| Formula | Space group | Theory | Remark | Result |
|---|---|---|---|---|
| Ga4Al3P7 | R3m | PET-OMAD-S (machine-learned potential) | - | G_VRH 43.91 GPa; Young's modulus (Voigt–Reuss–Hill average) 111.4 GPa; elastic tensor component C11 147.8 GPa; elastic tensor component C12 50.86 GPa; elastic tensor component C13 42.00 GPa; elastic tensor component C33 157.4 GPa |
| ordered Ge0.5Si0.5CrTe3 | R3 | MACE-MPA-0+D3(BJ) (machine-learned potential) | - | G_VRH 17.76 GPa; Young's modulus (Voigt–Reuss–Hill average) 44.22 GPa; elastic tensor component C11 92.59 GPa; elastic tensor component C12 31.48 GPa; elastic tensor component C13 13.47 GPa; elastic tensor component C33 23.25 GPa |
| ordered Ba0.25Sr0.75Si2 | R32 | r²SCAN+rVV10 | - | G_VRH 37.39 GPa; Young's modulus (Voigt–Reuss–Hill average) 93.67 GPa; ω_max(Γ) of the simulation cell 407.4 cm-1; mixing energy relative to BaSi2 and SrSi2 in the P4332 structure 2.681 meV/atom; Poisson's ratio (Voigt–Reuss–Hill average) 0.253; longitudinal sound velocity vl (polycrystalline) 5.558 km/s |
| ordered W0.25Mo0.75S1.5Te0.5 | Pm | SevenNet-l3i5+D3(BJ) (machine-learned potential) | - | G_VRH 20.10 GPa; Young's modulus (Voigt–Reuss–Hill average) 54.49 GPa; ω_max(Γ) of the simulation cell 456.6 cm-1; Poisson's ratio (Voigt–Reuss–Hill average) 0.356 |
| MnCoSn2O6 | R3 | rigid-ion Morse (force field) | not the ground state | G_VRH 92.73 GPa; Young's modulus (Voigt–Reuss–Hill average) 235.5 GPa; ω_max(Γ) of the simulation cell 794.2 cm-1; mixing energy relative to MnSnO3 and CoSnO3 in the R3c structure 3.643 meV/atom; Poisson's ratio (Voigt–Reuss–Hill average) 0.270; longitudinal sound velocity vl (polycrystalline) 6.756 km/s |
| ordered In0.6Ga0.4As0.6Sb0.4 | R3m | PET-OMat-S+D3(BJ) (machine-learned potential) | - | G_VRH 24.14 GPa; Young's modulus (Voigt–Reuss–Hill average) 62.48 GPa; elastic tensor component C11 84.84 GPa; elastic tensor component C12 33.13 GPa; elastic tensor component C13 29.97 GPa; elastic tensor component C33 99.77 GPa |
| Si5C3Ge2 | C2 | PET-MAD-S 1.6 (machine-learned potential) | - | G_VRH 106.6 GPa; Young's modulus (Voigt–Reuss–Hill average) 255.2 GPa; Poisson's ratio (Voigt–Reuss–Hill average) 0.197; Vickers hardness (empirical model) 16.10 GPa; longitudinal sound velocity vl (polycrystalline) 8.559 km/s; transverse wave speed cT in a polycrystalline solid 5.258 km/s |
| NiCuAl3 | P3m1 | PET-OMat-S (machine-learned potential) | - | G_VRH 78.20 GPa; Young's modulus (Voigt–Reuss–Hill average) 192.6 GPa; elastic tensor component C11 220.9 GPa; elastic tensor component C12 77.07 GPa; elastic tensor component C13 51.94 GPa; elastic tensor component C33 273.5 GPa |
| ordered SrSe0.25S0.75 | Pm-3m | PET-OMat-S+D3(BJ) (machine-learned potential) | - | G_VRH 33.17 GPa; Young's modulus (Voigt–Reuss–Hill average) 81.74 GPa; ω_max(Γ) of the simulation cell 205.6 cm-1; mixing energy relative to SrSe and SrS in the Fm-3m structure 11.31 meV/atom; Poisson's ratio (Voigt–Reuss–Hill average) 0.232; longitudinal sound velocity vl (polycrystalline) 4.911 km/s |
| HfGeSi4N8 | I-4 | PET-MAD-S 1.6 (machine-learned potential) | doubtful: the cell is unstable against strain in DFT | G_VRH 87.53 GPa; Young's modulus (Voigt–Reuss–Hill average) 232.7 GPa; Poisson's ratio (Voigt–Reuss–Hill average) 0.329; longitudinal sound velocity vl (polycrystalline) 8.074 km/s; transverse wave speed cT in a polycrystalline solid 4.072 km/s; θD from elastic constants 617.2 K |
| WCoIr | Imma | PET-OMat-S (machine-learned potential) | - | G_VRH 133.8 GPa; Young's modulus (Voigt–Reuss–Hill average) 347.1 GPa; ω_max(Γ) of the simulation cell 372.9 cm-1; Poisson's ratio (Voigt–Reuss–Hill average) 0.297; longitudinal sound velocity vl (polycrystalline) 5.153 km/s; transverse wave speed cT in a polycrystalline solid 2.770 km/s |
| ordered ThSi0.5Ge0.5 | Pmc21 | PET-MAD-S 1.6 (machine-learned potential) | - | G_VRH 46.29 GPa; Young's modulus (Voigt–Reuss–Hill average) 119.1 GPa; Poisson's ratio (Voigt–Reuss–Hill average) 0.286; longitudinal sound velocity vl (polycrystalline) 3.993 km/s; transverse wave speed cT in a polycrystalline solid 2.185 km/s; θD from elastic constants 250.8 K |
| Co3Pt2Ni2 | I4/mmm | EAM (force field) | - | G_VRH 56.06 GPa; Young's modulus (Voigt–Reuss–Hill average) 153.0 GPa; elastic tensor component C11 284.8 GPa; elastic tensor component C12 131.7 GPa; elastic tensor component C13 171.9 GPa; elastic tensor component C33 193.6 GPa |
| WRuO4 | Cmmm | PET-MAD-S 1.6 (machine-learned potential) | - | G_VRH 96.34 GPa; Young's modulus (Voigt–Reuss–Hill average) 254.2 GPa |
| BaPbSr2Ti4O12 | P4/mmm | MACE-MPA-0+D3(BJ) (machine-learned potential) | - | G_VRH 104.9 GPa; Young's modulus (Voigt–Reuss–Hill average) 263.5 GPa; elastic tensor component C11 326.7 GPa; elastic tensor component C12 99.69 GPa; elastic tensor component C13 113.1 GPa; elastic tensor component C33 314.7 GPa |
| Ba2Sr4PbSnO2 | P-4m2 | SevenNet-0+D3(BJ) (machine-learned potential) | - | G_VRH 20.69 GPa; Young's modulus (Voigt–Reuss–Hill average) 53.69 GPa; ω_max(Γ) of the simulation cell 308.7 cm-1; mixing energy relative to Sr6PbSnO2 and Ba6PbSnO2 in the P4/mmm structure 16.93 meV/atom; Poisson's ratio (Voigt–Reuss–Hill average) 0.297; longitudinal sound velocity vl (polycrystalline) 3.582 km/s |